Simulation summary

[DFT-HSE06] anatase (TiO2), Ni_{Ti}, charge -2, spin 1, about D2d symmetry, nucleus: O with 2 Ti at 1.83 to 1.91 Å and 1 Ni at 2.01 Å, 2.01 Å from the atom with the most spin, mean of 4 alike: p contribution to the site's PAW-sphere spin magnetisation = 0.021 electrons
[HSE06 on r2SCAN geometries] amorphous mixed oxide of indium, gallium and zinc in the atomic proportions 1:3:6, O atom (bonded to 1 Ga and 3 Zn; 3.24 Å from the defect) at an O vacancy with one H 2.5 Å away (charge -1; as H on metal; the missing O was bonded to 1 Ga and 2 Zn; the metals nearest to the vacant site are Zn at 1.3 Å, Ga at 1.7 Å, Ga at 2.8 Å, Zn at 2.9 Å and Zn at 3.4 Å) (remark: such values missed their lab check; a learned potential made the glass; metals trap two of the electrons, and in HSE06 such forms are almost never as stable as charge +1): C_Q(¹⁷O) = 4.58 MHz
[r2SCAN+rVV10] MeOH adsorbed on fluorinated α-Al2O3(0001), with 5.1 terminal F and 5.1 bridging F per nm², 0.73 intact molecules per nm² (remark: not checked against measurements; a bond of the surface opens): electronic adsorption energy ΔE_ads, exothermic negative = -1.62 eV
[r2SCAN+rVV10] La:HfO2 in the antipolar Pbca phase, 6.25 cation% La, with compensating V_O on 1.56% of O sites, Hf30La2O63 SQS supercell, one configuration, matched to the polar phase's (111) plane at +1% biaxial strain, own lowest-energy orientation: mean net Bader charge of La = 2.14 e, mean net Bader charge of Hf = 2.73 e, mean net Bader charge of O = -1.37 e
[TASK on r2SCAN+rVV10 geometries] 2H-MoS2:V (P63/mmc, [V] = 5.8×10²⁰ cm⁻³, 3.12% of Mo sites), layered bulk, neutral dopants in a periodic supercell, undoped r2SCAN+rVV10 lattice parameters, without SOC (remark: not checked against measurements): E_VBM − E_F of the pure host at equal hole concentration with a homogeneous compensating background charge = 0.334 eV
[DFT-r2SCAN] a-GaZnO (Ga:Zn = 5:1), Zn atom (bonded to 4 O; 3.52 Å from the defect) at an O vacancy with one H 2.1 Å away (charge -1; as H on metal; the missing O was bonded to 3 Ga; the metals nearest to the vacant site are Ga at 1.5 Å, Ga at 1.7 Å, Ga at 2.5 Å, Ga at 3.5 Å and Zn at 3.5 Å) (remark: such values missed their lab check; a learned potential made the glass; metals trap two of the electrons): ⁶⁷Zn quadrupole coupling constant (C_Q) = 41.1 MHz, EFG asymmetry parameter η = 0.60
[DFT-r2SCAN] Ru substituting for Co at the coincidence interface of B20 CoSi(001) with Ti-terminated TiN(111), substituting on the most open Co site, one solute atom per 1.15 nm², matched at 6:15 surface cells, rotated by 0°, TiN strained by 1.5% and -2.4% (remark: not checked against measurements; an idealized interface, with no sites tried inside the TiN; r2SCAN probably overstates its magnetism; the host has moments that may be an artifact; the interface was relaxed in a higher electronic state): E_seg relative to a substitutional site in bulk CoSi (negative if bound) = -0.83 eV
[DFT-r2SCAN] Si dangling bond with three O back-bonds plus an added F atom near the interface between SiO2 and Si(111), a-SiO2 side of interface 2, d = 4.8 Å (remark: one site in one model; shallow levels aren't counted; a lower structure may be missing): single stable charge state over the full range of E_F in the Si gap = 0.00 e
[optB88-vdW//rev-vdW-DF2] formation of Mo(NH2)Cl5* and H* from Mo(NH3)Cl5* on the Mo/N-terminated β-Mo2N(001) slab (remark: the same calculation in rev-vdW-DF2 missed its lab check; the path may rise further; only an estimate, as no saddle converged): transition-state energy relative to the adsorbed reactant = 0.73 eV
[DD-PBE0 on HSE06 geometries] Si, Al_{Si}–Au_{Si} pair, charge 0, spin 1, about C3v symmetry, nucleus: Si with 4 Si at 2.34 to 2.36 Å, 3.91 Å from the atom with the most spin, mean of 6 alike (remark: the ground state is unsure): atomic spin population (Voronoi partitioning) = 0.036 electrons
[RPBE] diffusion of the interstitial N along the Σ11 (113)[1-10] symmetric tilt grain boundary in fluorite NiSi2 (remark: not checked against measurements; some host atoms leave their sites in the lowest form): migration barrier E_m, [1-10] direction = 1.43 eV, migration barrier E_m, [33-2] direction = 1.43 eV, lowest-direction migration energy relative to bulk = 1.10 eV, migration barrier in the easiest direction minus the bulk's, plus the segregation energy = -0.55 eV
[PBEsol on HSE06 geometries] monoclinic HfO2, S_{O}–V_{O} pair, charge +1, spin 1/2, on the O site with 3 Hf at a mean 2.08 Å and the O site with 3 Hf at a mean 2.08 Å, about C1 symmetry, nucleus: Hf with 5 O at 2.07 to 2.16 Å and 1 S at 2.37 Å, 3.56 Å from the atom with the most spin (remark: hardly checked against measurements for such a metal; the orbital term is left out, and may be large; the isotropic part lacks core polarization): isotropic hyperfine coupling constant of ¹⁷⁷Hf = 13.4 MHz, dipolar ¹⁷⁷Hf hyperfine coupling constant T (A∥ = a_iso + 2T) = 5.28 MHz
[r2SCAN-D4 on a saddle from the learned potential OrbMol-v2] the gas-phase ligand exchange TiF4 + TiCl4 → TiClF3 + TiCl3F (remark: not checked against measurements; DFT didn't confirm this saddle): saddle-point electronic energy relative to the reactant asymptote on the singlet PES (step 2 of 2) = -16.3 kJ mol⁻¹
[DFT-r2SCAN] RhAl (No. 221), vacancy-mediated W diffusion, on the Rh sublattice, in a pair with one Rh vacancy (remark: this method missed its lab check): extrinsic diffusion activation energy (fixed vacancy concentration) = 3.79 eV
[DFT-r2SCAN] low-density a-InGaZnO4 (ρ = 5.24 g/cm³), O atom (bonded to 1 In and 2 Ga; 3.47 Å from the defect) at an O vacancy with one H 4.2 Å away (charge -1; as H on metal; the missing O was bonded to 2 In and 1 Zn; the metals nearest to the vacant site are In at 1.6 Å, In at 1.8 Å, Zn at 2.2 Å, Zn at 2.6 Å and In at 3.4 Å) (remark: not checked against measurements; a learned potential made the glass; metals trap two of the electrons, and in HSE06 such forms are almost never as stable as charge +1; without the cell's charged background, about 0.2 eV higher per unit of positive charge; with the core hole its sign may differ): initial-state ΔBE(O 1s) vs. the O mean in the defect-free film = 0.12 eV, initial-state O 1s core-level binding energy shift relative to the same atom in the defect-free structure = 0.06 eV
[BEEF-vdW on rev-vdW-DF2 geometries] bare Au(111), ordered monolayer of the sulfonic acid C8H18O3S (R-SO3H → RSO3* + ½ H2, R = octyl), 4.58 molecules per nm², 1 per cell (remark: this kind of calculation missed its lab check; such changes were mostly too negative; without the herringbone reconstruction): work function shift ΔΦ on coating = -1.24 eV
[rev-vdW-DF2] an adlayer of CH3 on Al/Cu-terminated η2-CuAl(001) (axes b < c < a), 1.23 nm² cell (remark: not checked against measurements): adsorption energy per adsorbate averaged over the adlayer, 0.8 per square nanometre, negative if bound = -2.46 eV, adsorption energy per adsorbate averaged over the adlayer, 4.1 per square nanometre, negative if bound = -2.38 eV, adsorption energy per adsorbate averaged over the adlayer, 5.7 per square nanometre, negative if bound = -2.28 eV, adsorption energy per adsorbate averaged over the adlayer, 8.1 per square nanometre, negative if bound = -2.18 eV, adsorption energy per adsorbate averaged over the adlayer, 8.9 per square nanometre, negative if bound = -2.00 eV
[DFT-HSE06] tetragonal rutile SnO2, S_{O}, charge +1, spin 1/2, about C2v symmetry, nucleus: Sn with 5 O at 1.96 to 2.10 Å and 1 S at 2.40 Å, 2.4 Å from the atom with the most spin, mean of 2 alike (remark: this charge is never the stable one; the isotropic part lacks core polarization): tin-119 hyperfine tensor eigenvalue with the smallest absolute value = 122 MHz, principal ¹¹⁹Sn hyperfine coupling constant of intermediate magnitude = 129 MHz, tin-119 hyperfine tensor eigenvalue with the largest absolute value = 142 MHz
[HSE06-D3(BJ)//r2SCAN+rVV10] a-SiO2 with 1.4 free OH/nm², reaction Si(HCOO)2* + HCOOH(g) → Si(HCOO)3* + H* (on O) at a top Si atom (originally bonded to 4 O), simulation cell with a 1.45 nm² cross-section parallel to the surface (remark: not checked against measurements; a state is an ion pair, not a neutral adsorbed molecule; a state may be metastable; another Si also takes a fifth neighbour, which the equation doesn't show; one patch of a glass that a learned potential made; the site is in a strained three-membered ring; the surface is metastable, as it has a lower form): energy of reaction for ligand uptake = -0.33 eV
[DD-r2SCAN] monoclinic ZrO2 (No. 14), N_{O}–Nb_{Zr} pair, most stable configuration of each charge state (remark: the pair may not be bound; its two charges lie on unlike sites or axes; not checked against measurements): (-1/-2) thermodynamic transition level above the valence band edge = 5.20 eV, pressure dependence of the (-1/-2) level above E_V, d(E_T − E_V)/dP = 32 meV/GPa, pressure coefficient of the energy separation from the (-1/-2) level up to the CBM = -30 meV/GPa
[DFT-r2SCAN] Mg on Ga's site with added H near the interface of Al2O3 on Al0.25Ga0.75N(0001), depth 3.5 Å in the Al0.25Ga0.75N, Ga-polar (0001) face against Al2O3, interface 1 (remark: one site in one model; shallow levels aren't counted; its depth differs with its charge): q (E_VBM ≤ E_F ≤ E_CBM, Al0.25Ga0.75N) = 0.00 e
[DFT-r2SCAN] PtAl2 (No. 225), I_{i}, I_Pt plus the kicked-out Pt atom, p_I2 = 1 bar, competing compounds not considered (remark: not checked against measurements; the lowest interstitial has a host atom off its site, which may take a high barrier to reach; in the undisturbed crystal it would dissolve less, bind to vacancies much more strongly and perhaps move faster): log10 of the iodine solubility (atoms per host atom) at 100 °C = -35.4, log10 of the iodine solubility (atoms per host atom) at 400 °C = -21.4, log10 of the iodine solubility (atoms per host atom) at 800 °C = -14.9
[HSE06 on r2SCAN geometries] amorphous In-Ga-Zn oxide (In:Ga:Zn = 1:1:2), O atom (bonded to 1 Ga and 3 Zn; 3.41 Å from the defect) at interstitial H (charge -1; as a hydroxyl; nearest metals Zn at 2.5 Å, Ga at 2.5 Å, Zn at 2.6 Å, Ga at 2.7 Å and Zn at 2.8 Å) (remark: such values missed their lab check; a learned potential made the glass; metals trap two of the electrons, and in HSE06 such forms are almost never as stable as charge +1; includes a lasting rearrangement of the glass): C_Q(¹⁷O) = 3.10 MHz
[PBEsol ΔSCF on r2SCAN+rVV10 geometries] clean Pt(111) surface, surface Pt atom (bonded to 9 Pt, and to C and Ni of the adsorbate; 0.1 Å above the adsorbate-free surface's top heavy atom) beside the adsorbed product of the step Ni(CO)4 → Ni(CO)3* + CO*, surface coverage 0.94 nm⁻² (remark: its lab check passed, but had no case like this; the program warned about the relaxation's electronic state; the product may have lower forms): BE(Pt 4f7/2) relative to the Fermi edge with single-line experimental calibration = 71.17 eV, Pt 4f7/2 chemical shift referenced to the substrate's own Pt 4f7/2 line = 0.11 eV
[RPBE] Ga dangling bond back-bonded to three As atoms near the Al2O3/In0.5Ga0.5As(110) interface, 0.8 Å into the In0.5Ga0.5As from interface 2, the lower (110) face of In0.5Ga0.5As against Al2O3, total charge 0, reaction: Ga• + HF → Ga-F + H (remark: one path at one site in one model; not checked against measurements): reaction energy at infinite separation of reactants and products = 0.94 eV
[HSE06 on r2SCAN geometries] amorphous In-Zn oxide (In:Zn = 1:2), H atom (neighbours Zn at 1.62 Å (which has 4 O), In at 1.82 Å (4 O); nearest O at 2.58 and 2.59 Å) at an O vacancy holding two H (charge 0; as two H on metals; the missing O was bonded to 1 In and 3 Zn; nearest metals Zn at 1.8 Å, In at 1.8 Å, Zn at 2.2 Å, Zn at 2.7 Å and In at 3.2 Å) (remark: such values missed their lab check, which had only other elements; a learned potential made the glass): quadrupolar coupling C_Q(²H) = 0.099 MHz, EFG asymmetry parameter η = 0.09
[harmonic transition-state theory on r2SCAN+rVV10//rev-vdW-DF2] reaction Sc(CH3NCH2)(N(CH3)2)2* → Sc(N(CH3)2)2* + CH3NCH2* on Sc/Si-terminated ScSi(010) (axes c < a < b) (remark: the same calculation in rev-vdW-DF2 missed its lab check on barriers; further bonds break past the saddle): base-10 logarithm of the forward reaction rate constant in s⁻¹ at 200 °C = -5.8, base-10 logarithm of the forward reaction rate constant in s⁻¹ at 300 °C = -2.3, base-10 logarithm of the forward reaction rate constant in s⁻¹ at 400 °C = 0.1, log10 of the reverse rate coefficient in s⁻¹ per surface site at 300 °C, for unit coverages of the reacting species = 11.6
[transition-state theory on RPBE with PBEsol's prefactor] a single Rh adatom at an A step (with a square microfacet), with Bi in every second site of its edge, of Rh(111) (remark: the same calculation in r2SCAN+rVV10 missed its lab check on barriers; the adatom is metastable, as it's lower once it enters or rearranges the surface; the added element's arrangement is assumed; the prefactor is assumed, and may be tenfold off): per-path rate constant for interlayer exchange down the step at 25 °C = 7.8e+08 s⁻¹, per-path rate constant for interlayer exchange down the step at 100 °C = 4.3e+09 s⁻¹, per-path rate constant for interlayer exchange down the step at 250 °C = 3e+10 s⁻¹, per-path rate constant for interlayer exchange down the step at 400 °C = 8.9e+10 s⁻¹
[DFT-HSE06] Ge, Re_{Ge}, most stable configuration of each charge state: principal value of the isotropic elastic dipole tensor, P, for q = -1 and E_F = E_VBM (positive = expansive) = -0.2 eV
[r2SCAN + T-matrix and Boltzmann transport] alpha-Ga2O3 (R-3c), La on Ga's site, neutral, La relaxed off the site, 1e20 defects/cm³, averaged over directions (remark: this method missed its lab check; the change in the bonds probably reaches beyond the atoms calculated): lattice thermal conductivity κ_L at 200 K = 20.9 W/m-K, lattice thermal conductivity κ_L at 400 K = 10.1 W/m-K, lattice thermal conductivity κ_L at 600 K = 6.87 W/m-K
[RPBE//r2SCAN+rVV10] NH2/NH-terminated β-Si3N4(10-10) (4.5 NH2/nm², 4.5 NH/nm²), etch step (*N)2Si(OH)2 + H2O(g) + H2O(g) → (*N)Si(OH)3 + *NH + H2O(g) (H2O breaking the Si-N back bond, with a second H2O as the proton's relay; once the site has reacted with 1 H2O), computational cell spanning 1.32 nm² in the surface plane (remark: not checked against measurements; a better way to the gas may need less): energy required to desorb the volatile reaction product = 0.11 eV
[TASK on r2SCAN geometries] C-doped AlN (P63mc, 1.39% of Al sites substituted, 6.7×10²⁰ cm⁻³), neutral-dopant supercell, cell held at the pristine r2SCAN lattice, mirror-only site symmetry, spin-orbit coupling omitted (remark: not checked against measurements; another form is close in energy, and other methods may prefer it; one dopant per cell can't show mixed charge states): host-band free-carrier count per dopant = 0.00